Simulation summary

## Cu2CdSiTe4 (Pmm2)
r2SCAN+rVV10 results
formation energy: -0.2 eV per atom